First-principles data

[r2SCAN] A-site-ordered perovskite HoCu3Fe4O12 [Im-3] (remark: 4f moments left out): largest atomic moment = 3.35 μB, magnetisation = 0.85 T, size of the spin polarisation at Fermi level = 79 %, lead of parallel spins over the best other order = 16 meV per magnetic atom
[r2SCAN] UPt2Si [Cmcm]: largest atomic moment = 2.07 μB, magnetisation = 0.00 T, size of the spin polarisation at Fermi level = 0.00 %, lead of parallel spins over the best other order = -32 meV per magnetic atom
[r2SCAN] Sc5Ga2Sb2 [Cmce] (remark: the magnetic order is undecided): largest atomic moment = 0.17 μB, magnetisation = 0.05 T, size of the spin polarisation at Fermi level = 53 %, lead of parallel spins over the best other order = 1 meV per magnetic atom
[r2SCAN] YMgCo2Ni2 [Imm2]: largest atomic moment = 1.63 μB, magnetisation = 0.46 T, size of the spin polarisation at Fermi level = 13 %, lead of parallel spins over the best other order = 35 meV per magnetic atom